DFT results

bare Al(111), surface Al atom (bonded to 9 Al, and to Zr of the adsorbate; 0.2 Å above the adsorbate-free surface's top heavy atom) beside intact adsorbed ZrCp(NMe2)3, coverage 0.91 per nm²
functional: PBEsol ΔSCF on r2SCAN+rVV10 geometries
remark: its lab check passed, but had no case like this; partly dissociated, with a bond stretched by over 18%
EB(Al 2p3/2) (EF = 0, calibrated to one experimental line): 72.51 eV
ΔBE(Al 2p3/2) vs. the substrate peak: -0.13 eV

hydroxylated α-Al2O3(0001) termination with 15.3 μ-OH/nm², Al atom (in AlBr; bonded to Br, and to 3 O of the surface) of the adsorbed product of the step O-H* + O-AlBr2* → (O)2AlBr* + HBr (earlier: AlBr3 monomer binds at O-H and loses Br as HBr), coverage 0.73 per nm²
functional: r2SCAN ΔSCF on r2SCAN+rVV10 geometries
remark: its lab check passed, but had no case like this; its calibration, in a metal, may not carry over; the product may have lower forms
Al 2p3/2 BE (vs. E_vac of the adsorbate-free surface, one-point calibration to experiment): 77.88 eV

AlN (0001) face with adsorbed fluorine (F/top-layer Al atomic ratio = 0.75), surface Al atom (bonded to 3 N, and to Cl of the adsorbate; 1.9 Å below the adsorbate-free surface's top heavy atom) beside reacted SiH2Cl2 (split into ClH2Si (on Al and F) and Cl (on Al)), coverage 1.00 per nm²
functional: HSE06 ΔSCF on r2SCAN+rVV10 geometries
remark: its lab check passed, but had no case like this; the slab has an unscreened polarization field; the slab's own field lowers the top's lines by roughly 0.55 eV against the substrate's; its calibration, in a metal, may not carry over; other products may be lower
Al 2p3/2 BE (vs. E_vac of the adsorbate-free surface, one-point calibration to experiment): 80.57 eV